{"formula": "gas-phase ion-pair formation e⁻ + GaMe2(NMe3) → GaMe2⁻ + NMe3⁺ + e⁻", "xc": "ωB97M-V//ωB97X-D3(BJ)", "remark": "not checked against measurements", "thermochemical onset at 0 K [eV]": 7.47}
{"formula": "gas-phase ion-pair formation e⁻ + AlH(NMe3) → AlH⁻ + NMe3⁺ + e⁻", "xc": "PBE0-D3(BJ)//ωB97X-D3(BJ)", "remark": "not checked against measurements", "thermochemical onset at 0 K [eV]": 7.99}
{"formula": "gas-phase dissociative ionization e⁻ + GeHEt → GeEt + H⁺ + 2 e⁻", "xc": "CCSD(T)//ωB97X-D3(BJ)", "remark": "not checked against measurements", "thermochemical onset at 0 K [eV]": 16.53}
{"formula": "gas-phase dissociative ionization e⁻ + CMe4 → tBu + CH3⁺ + 2 e⁻", "case": "parent molecule: neopentane", "xc": "r²SCAN-D4//ωB97X-D3(BJ)", "thermochemical onset at 0 K [eV]": 13.37}
{"formula": "the gas-phase ion-pair formation e⁻ + PhNHMe → C7H8N⁺ (SMILES C[N]c1ccccc1) + H⁻ + e⁻", "case": "parent molecule: N-methylaniline", "xc": "CCSD(T)//ωB97X-D3(BJ)", "remark": "not checked against measurements", "thermochemical onset at 0 K [eV]": 10.69}
{"formula": "ionizing collision of an electron with a free SbH2Cl molecule producing SbH2 + Cl⁺ + 2e", "xc": "r²SCAN-D4//ωB97X-D3(BJ)", "remark": "not checked against measurements", "thermochemical onset at 0 K [eV]": 16.23}
{"formula": "the gas-phase dissociative electron attachment e⁻ + WCl2Br → WClBr + Cl⁻", "xc": "CCSD(T)//ωB97X-D3(BJ)", "remark": "not checked against measurements; a ground state's spin is unsure", "thermochemical onset at 0 K [eV]": 0.84}
{"formula": "gas-phase dissociative electron attachment e⁻ + Cu(dmap)2 → Cu(dmap)⁻ + dmap", "case": "dmap: 1-dimethylamino-2-propoxo", "xc": "PBE0-D3(BJ)//ωB97X-D3(BJ)", "remark": "not checked against measurements", "thermochemical onset at 0 K [eV]": 3.13}
{"formula": "electron-impact ion-pair formation from gas-phase GeCl(OH)2 yielding GeCl(OH)⁺ and OH⁻", "xc": "PBE0-D3(BJ)//ωB97X-D3(BJ)", "remark": "not checked against measurements", "thermochemical onset at 0 K [eV]": 10.40}
{"formula": "gas-phase dissociative electron attachment e⁻ + SiH2(PMe3) → SiH(PMe3)⁻ + H", "xc": "PBE0-D3(BJ)//ωB97X-D3(BJ)", "remark": "not checked against measurements", "thermochemical onset at 0 K [eV]": 2.70}
{"formula": "gas-phase dissociative ionization e⁻ + BMe2(StBu) → BMe2 + StBu⁺ (rearranged) + 2 e⁻", "xc": "PBE0-D3(BJ)//ωB97X-D3(BJ)", "remark": "not checked against measurements", "thermochemical onset at 0 K [eV]": 10.71}
{"formula": "dissociative electron attachment to gas-phase SnF4(PH3) producing SnF4⁻ and PH3", "xc": "PBE0-D3(BJ)//ωB97X-D3(BJ)", "remark": "not checked against measurements", "thermochemical onset at 0 K [eV]": -1.88}
{"formula": "La–Cl bond scission on electron attachment to gas-phase LaCl giving La⁻ and neutral Cl", "xc": "CCSD(T)//ωB97X-D3(BJ)", "remark": "not checked against measurements; a ground state's spin is unsure; an atom's spin-orbit lowering may be too small", "thermochemical onset at 0 K [eV]": 4.60}
{"formula": "the gas-phase dissociative electron attachment e⁻ + SiCl3(dmp) → SiCl2(dmp)⁻ (as loosely held pieces) + Cl", "case": "dmp: 3-dimethylaminopropyl", "xc": "B2GP-PLYP-D3(BJ)//ωB97X-D3(BJ)", "remark": "not checked against measurements", "thermochemical onset at 0 K [eV]": 2.58}
{"formula": "ionizing electron collision with gas-phase (CF3)2C=CH2 that yields the (CF3)2CCH cation, a neutral H atom and 2 free electrons", "case": "parent molecule: hexafluoroisobutene", "xc": "ωB97M-V//ωB97X-D3(BJ)", "thermochemical onset at 0 K [eV]": 14.46}
{"formula": "gas-phase dissociative ionization e⁻ + RuMeCl2 → RuCl2 + CH3⁺ + 2 e⁻", "xc": "B2GP-PLYP-D3(BJ)//ωB97X-D3(BJ)", "remark": "not checked against measurements", "thermochemical onset at 0 K [eV]": 11.67}
{"formula": "the gas-phase dissociative electron attachment e⁻ + SiH2(NEtMe) → SiH2⁻ + NEtMe", "xc": "B2GP-PLYP-D3(BJ)//ωB97X-D3(BJ)", "remark": "not checked against measurements", "thermochemical onset at 0 K [eV]": 2.00}
{"formula": "gas-phase dissociative electron attachment e⁻ + InMe2I → InMe2 + I⁻", "xc": "ωB97M-V//ωB97X-D3(BJ)", "remark": "not checked against measurements", "thermochemical onset at 0 K [eV]": 0.21}
{"formula": "gas-phase dissociative ionization e⁻ + ZrCl4(NHMe2) → ZrCl4 + HNMe2⁺ + 2 e⁻", "xc": "r²SCAN-D4//ωB97X-D3(BJ)", "remark": "not checked against measurements", "thermochemical onset at 0 K [eV]": 8.97}
{"formula": "gas-phase electron-impact dissociative ionization Si(SiH3)F + e⁻ → SiH3⁺ + SiF + 2e⁻", "xc": "r²SCAN-D4//ωB97X-D3(BJ)", "remark": "not checked against measurements", "thermochemical onset at 0 K [eV]": 10.58}
{"formula": "gas-phase dissociative ionization e⁻ + HfF3(NMe2) → HfF2(NMe2)⁺ + F + 2 e⁻", "xc": "PBE0-D3(BJ)//ωB97X-D3(BJ)", "remark": "not checked against measurements", "thermochemical onset at 0 K [eV]": 13.55}
{"formula": "Ir⁺ formation with allyl radical loss by electron impact in the gas phase (e + Ir(C3H5) → Ir⁺ + C3H5 + 2e)", "xc": "PBE0-D3(BJ)//ωB97X-D3(BJ)", "remark": "not checked against measurements; includes a large, rough spin-orbit shift; a ground state's spin is unsure", "thermochemical onset at 0 K [eV]": 11.86}
{"formula": "dissociative electron capture by gaseous ReO2Br to give ReO2⁻ and atomic bromine", "xc": "ωB97M-V//ωB97X-D3(BJ)", "remark": "not checked against measurements", "thermochemical onset at 0 K [eV]": 1.47}
{"formula": "gas-phase ion-pair formation e⁻ + CH2=CMeCOOMe → CH3OC(O)CCH2⁺ (rearranged) + CH3⁻ + e⁻", "case": "parent molecule: methyl methacrylate", "xc": "r²SCAN-D4//ωB97X-D3(BJ)", "remark": "not checked against measurements", "thermochemical onset at 0 K [eV]": 12.24}